Simulation summary

When gaseous SeOBr⁻ (triplet, anion of: bromooxoselenium) is calculated with ωB97M-V//ωB97X-D3(BJ) (remark: a ground state's spin is unsure), the ΔE(triplet → singlet) excluding zero-point energy is 0.11 eV.
We ran B2GP-PLYP-D3(BJ)//ωB97X-D3(BJ) on gaseous SF⁺ (triplet, cation of: sulfur monofluoride) (remark: the singlet is spin-contaminated, so the true gap is probably about twice this) and found that its ΔE(triplet → singlet) excluding zero-point energy is 0.43 eV.
When gaseous Ta(OH)2⁺ (triplet, cation of: dihydroxotantalum) is calculated with B2GP-PLYP-D3(BJ)//ωB97X-D3(BJ) (remark: the singlet is spin-contaminated, so the true gap may differ much; a ground state's spin is unsure), the ΔE(triplet → singlet) excluding zero-point energy is 0.10 eV.
We ran r2SCAN-D4//ωB97X-D3(BJ) on gaseous TiCl(NH2)2⁻ (triplet, anion of: diamidochlorotitanium) (remark: the singlet is spin-contaminated, so the true gap may differ much; a ground state's spin is unsure) and found that its ΔE(triplet → singlet) excluding zero-point energy is 0.08 eV.
When gaseous Mo(NtBu)Br⁻ (triplet, anion of: bromo(tert-butylimido)molybdenum) is calculated with r2SCAN-D4//ωB97X-D3(BJ) (remark: the singlet is spin-contaminated, so the true gap is probably about twice this), the ΔE(triplet → singlet) excluding zero-point energy is 0.04 eV.
We ran PBE0-D3(BJ)//ωB97X-D3(BJ) on gaseous Ni(OH)(Me-amd) (name: (N,N'-dimethylacetamidinato)(hydroxo)nickel) (remark: the singlet is spin-contaminated, so the true gap may differ much) and found that its ΔE(triplet → singlet) excluding zero-point energy is 0.40 eV.
We ran PBE0-D3(BJ)//ωB97X-D3(BJ) on gaseous BiPh (name: phenylbismuth) (remark: the singlet is spin-contaminated, so the true gap is probably about twice this) and found that its ΔE(triplet → singlet) excluding zero-point energy is 0.31 eV.
We ran ωB97M-V//ωB97X-D3(BJ) on gaseous RuO2F⁺ (triplet, cation of: fluorodioxoruthenium) (remark: the singlet is spin-contaminated, so the true gap may differ much; a ground state's spin is unsure) and found that its ΔE(triplet → singlet) excluding zero-point energy is 0.05 eV.
We ran PBE0-D3(BJ)//ωB97X-D3(BJ) on gaseous Ir(PF3)⁺ (triplet, cation of: (trifluorophosphine)iridium) (remark: the singlet is spin-contaminated, so the true gap is probably about twice this) and found that its ΔE(triplet → singlet) excluding zero-point energy is 0.23 eV.
When gaseous TaCl(NH2)⁻ (triplet, anion of: amidochlorotantalum) is calculated with B2GP-PLYP-D3(BJ)//ωB97X-D3(BJ) (remark: the singlet is spin-contaminated, so the true gap is probably about twice this; a ground state's spin is unsure), the ΔE(triplet → singlet) excluding zero-point energy is 0.20 eV.
We ran PBE0-D3(BJ)//ωB97X-D3(BJ) on gaseous NbH4⁻ (triplet, anion of: niobium tetrahydride) (remark: the singlet is spin-contaminated, so the true gap is probably about twice this) and found that its ΔE(triplet → singlet) excluding zero-point energy is 0.40 eV.
We ran PBE0-D3(BJ)//ωB97X-D3(BJ) on gaseous RuMe(CO)⁺ (triplet, cation of: carbonyl(methyl)ruthenium) (remark: the singlet is spin-contaminated, so the true gap is probably about twice this) and found that its ΔE(triplet → singlet) excluding zero-point energy is 0.36 eV.